DFT results

a-InGaZnO4 obtained at a quenching rate of 3 K ps⁻¹, Zn atom (bonded to 4 O; 3.24 Å from the defect) at an O vacancy holding one H (charge -1; as H on metal; the missing O was bonded to 3 Ga; nearest metals Ga at 1.7 Å, Ga at 2.0 Å, Ga at 2.2 Å, Ga at 3.0 Å and Zn at 3.3 Å) by LAK on r2SCAN geometries (remark: such values missed their lab check; a learned potential made the glass; metals trap two of the electrons, and in HSE06 such forms are almost never as stable as charge +1) → quadrupole coupling C_Q of ⁶⁷Zn 15.2 MHz
a-InZnO (In:Zn = 1:2), Zn atom (bonded to 4 O at 1.92 to 2.05 Å) (the lower in coupling of 2 such), defect-free, quenched sample 5 by HSE06 on r2SCAN geometries (remark: such values missed their lab check; a learned potential made the glass) → quadrupole coupling C_Q of ⁶⁷Zn -25.4 MHz